DFT results

1. BaK2SnTe4 in #121: r²SCAN net magnetic moment μ 0.00 μ_B/atom
2. orthorhombic lanthanum lutetium oxide: r2SCANh net magnetic moment μ 0.00 μ_B/atom
3. AgInSe3Zn in #8: HSE06 net magnetic moment μ 0.00 μ_B/atom
4. CPbSc3 in #221: r²SCAN net magnetic moment μ 0.00 μ_B/atom
5. rock salt burnt lime: HSE06 net magnetic moment μ 0.00 μ_B/atom
6. trigonal lithium metaniobate: HSE06 net magnetic moment μ 0.00 μ_B/atom
7. melilite-type dibarium magnesium disilicate: r²SCAN net magnetic moment μ 0.00 μ_B/atom
8. MgS in F-43m: r2SCAN+rVV10 net magnetic moment μ 0.00 μ_B/atom
9. Sr2AlTaO6 in P4/mmm: r2SCAN0 net magnetic moment μ 0.00 μ_B/atom
10. ruthenium tetracarbonyl in #72: r2SCAN+rVV10 net magnetic moment μ 0.00 μ_B/atom
11. BaPt in #63: r²SCAN net magnetic moment μ 0.00 μ_B/atom
12. CoLiO4Sb in #74: r²SCAN net magnetic moment μ 0.00 μ_B/atom